According to DFT-r2SCAN, an O vacancy near the interface of amorphous Al2O3 on cubic bixbyite In2O3(001) (7.2 Å into the bixbyite In2O3 from interface 2, at a site bonded to 4 In) (remark: one site in one model; shallow levels aren't counted) has a q (stable for all EF in the bixbyite In2O3 gap) of 2 e.